First-principles data

r²SCAN run on cubic Pd20Y3P6 (Fm-3m, no. 225) finished: plasma frequency ωp = 2.9 eV, Fermi-surface rms of the electron group velocity = 0.33 ×10⁶ m/s, logarithmic average phonon frequency ω_log = 11 meV, ħω̄_2 = 18 meV, Eliashberg function moment 2∫ω α²F(ω) dω = 170 meV², median phonon energy weighted by α²F(ω)/ω = 11 meV
r²SCAN+U run on monoclinic CeLiO2 (P2_1/c, no. 14) finished: heat capacity per unit mass at constant volume and 298 K = 0.456 J/g·K
r²SCAN run on BiScTeO6 (P-31c), at 600 K finished: κph ∥ a = 2.1 W/mK, b-axis lattice thermal conductivity = 2.1 W/mK, LTC along the c-axis = 1.9 W/mK
r²SCAN run on orthorhombic Ga2BaSe4 (Cccm, no. 66) finished: thermal expansion contribution to the band gap temperature coefficient at 300 K = 0.06 meV/K, zero-point lattice expansion (ZPLE) contribution to the band gap ZPR = 4 meV, thermal expansion contribution to the band gap renormalization at 300 K (including zero-point expansion) = 19 meV
r²SCAN+rVV10 run on tetragonal BeMgTe2 (I-42d, no. 122) finished: Mg-projected mean phonon frequency = 234 1/cm, Be-projected mean phonon frequency = 409 1/cm, Te-projected mean phonon frequency = 106 1/cm
r²SCAN run on rhombohedral NbCu3SeS3 (R3m, no. 160) finished: ordinary refractive index = 2.514, refractive index for polarisation parallel to the c-axis = 2.531
r²SCAN+rVV10 run on hexagonal Ag2Ba2SbP (P-6m2, no. 187) finished: root-mean-square displacement of Ba along one axis at 0 K = 0.040 Å, root-mean-square displacement of Ag along one axis at 0 K = 0.045 Å, root-mean-square displacement of Sb along one axis at 0 K = 0.040 Å, root-mean-square displacement of P along one axis at 0 K = 0.058 Å
r²SCAN run on AgMnSnS4 (Imma), at 600 K finished: phonon frequency at 50% of cumulative κ_lat (grain size 100 nm) = 41 1/cm, phonon frequency at 90% of cumulative κ_lat (grain size 100 nm) = 210 1/cm
r²SCAN+rVV10 and r²SCAN run on BiInS (C2/m) finished: frequency of the strongest IR mode = 223 1/cm, intensity of the strongest infrared line = 413 km/mol, sum of IR intensities = 961 km/mol, largest ωLO among the polar modes = 273 1/cm
r²SCAN run on orthorhombic LaGe (Cmcm, no. 63) finished: root-mean-square displacement of La along one axis at 0 K = 0.037 Å, root-mean-square displacement of Ge along one axis at 0 K = 0.045 Å
r²SCAN run on CuMoO4-III (P-1), at 600 K finished: third- to second-order force ratio F3/F2 in percent at classical thermal displacements = 21, percentage share of four-phonon interactions in the scattering of heat-conducting phonons = 22, percentage of lattice thermal conductivity from wave-like tunnelling = 19
r²SCAN run on cubic Al6Cd4O12Te (I-43m, no. 217) finished: fixed-lattice el-ph contribution to dE_g/dT at 300 K = -1.00 meV/K, fixed-lattice el-ph contribution to ΔEg(ZPR) = -460 meV, fixed-lattice el-ph ΔEg(300 K) including ZPR = -655 meV
HSE06 + SOC run on tetragonal LiGe (I4_1/a, no. 88), conduction electrons finished: (S²σ/τ)_max at T = 300 K = 13 ×10¹⁰ W/(m K² s), (S²σ/τ)_max at T = 600 K = 32 ×10¹⁰ W/(m K² s), (S²σ/τ)_max at T = 900 K = 46 ×10¹⁰ W/(m K² s)
r²SCAN run on chalcopyrite ZnGeAs2 (I-42d, no. 122) finished: 298 K rms displacement ⟨u_c²⟩^(1/2) of zinc atoms = 0.106 Å, rms displacement of Zn perpendicular to c at 298 K = 0.105 Å, 298 K rms displacement ⟨u_c²⟩^(1/2) of germanium atoms = 0.085 Å, rms displacement of Ge perpendicular to c at 298 K = 0.088 Å, 298 K rms displacement ⟨u_c²⟩^(1/2) of arsenic atoms = 0.088 Å, rms displacement of As perpendicular to c at 298 K = 0.088 Å
r²SCAN and HSE06 run on triclinic Cu3K2Ge5O14 (P-1, no. 2) finished: largest ωLO among the polar modes = 927 1/cm
r²SCAN run on tetragonal Pd2CaP2 (I4/mmm, no. 139) finished: 298 K rms displacement ⟨u_c²⟩^(1/2) of calcium atoms = 0.086 Å, rms displacement of Ca perpendicular to c at 298 K = 0.093 Å, 298 K rms displacement ⟨u_c²⟩^(1/2) of palladium atoms = 0.103 Å, rms displacement of Pd perpendicular to c at 298 K = 0.101 Å, 298 K rms displacement ⟨u_c²⟩^(1/2) of phosphorus atoms = 0.076 Å, rms displacement of P perpendicular to c at 298 K = 0.084 Å